PdFeOTe (Pmmn), spins up-down-up-down
functional: optB86b-vdW
DOS near EF (about ±0.4 eV): 0.961 states/eV per atom
highest spin moment of any atom: 2.745 μ_B
total energy with respect to the ferromagnetically initialised state: 126.2 meV per Fe atom

Re1 S6 Se2 V3 (Imm2, No. 44)
functional: rVV10
DOS near EF (about ±0.4 eV): 0.268 states/eV per atom
spin polarisation near the Fermi level: -22.96 %
highest spin moment of any atom: 0.798 μ_B

Ag1 La4 S7 (C2/m, No. 12), +2.4% isotropic strain within the (010) plane
functional: DFT-r2SCAN
remark: doubtful: a missing or small moment may come from starting with too little spin, or none
DOS near EF (about ±0.4 eV): 0.060 states/eV per atom

IrO2 (Pa-3), at 10 GPa
functional: DFT-PBEsol
DOS near EF (about ±0.4 eV): 0.596 states/eV per atom

Co1 Fe3 Ni4 Pt4 (Pmm2, No. 25), [001], [100] shear strain component = +3.6%
functional: DFT-PBEsol
DOS near EF (about ±0.4 eV): 0.910 states/eV per atom
spin polarisation near the Fermi level: -50.69 %
highest spin moment of any atom: 2.978 μ_B
strain energy: 7.020 meV per atom
shear stress τ: 5.027 GPa

As6 Cu6 Hf2 Zr1 (P3̄1m, No. 162)
functional: DFT-HSE06
DOS near EF (about ±0.4 eV): 0.115 states/eV per atom

N2 Sc3 Y1 (P6₃/mmc, No. 194), pressurized to 6 GPa
functional: DFT-PBEsol
DOS near EF (about ±0.4 eV): 0.668 states/eV per atom

MoCu3RuNi3 (Amm2)
functional: DFT-PBEsol
DOS near EF (about ±0.4 eV): 1.062 states/eV per atom
spin polarisation near the Fermi level: -7.38 %
highest spin moment of any atom: 0.621 μ_B
energy relative to the Pmm2 ordering: -21.76 meV per atom

Al3 As1 Sb2 (Cmcm, No. 63), +2.4% axial strain along [001] at fixed cross-section
functional: mBEEF
DOS near EF (about ±0.4 eV): 0.340 states/eV per atom

Co1 Ni1 Si1 (Pnma, No. 62), pressurized to 5 GPa
functional: vdW-DF-C09
DOS near EF (about ±0.4 eV): 0.768 states/eV per atom

Al1 Pd2 (Pnma, No. 62)
functional: DFT-PBEsol
DOS near EF (about ±0.4 eV): 0.373 states/eV per atom

Al1 Cr1 Pt2 (P4/mmm, No. 123), cell parameters taken from CrPt₂Ga
functional: MS2
DOS near EF (about ±0.4 eV): 0.380 states/eV per atom
highest spin moment of any atom: 3.380 μ_B